[BEEF-vdW on rev-vdW-DF2 geometries] Cu(100) (clean surface), ordered monolayer of the carboxylic acid C12H24O2 (R-COOH → RCOO* + ½ H2, R = undecyl), molecules packed at 5.26 per nm², 2 to a cell (remark: not checked against measurements): ΔE_rxn per molecule (vs uncoated surface + gas, negative if favourable) = -1.23 eV, work function of the surface without the monolayer = 4.74 eV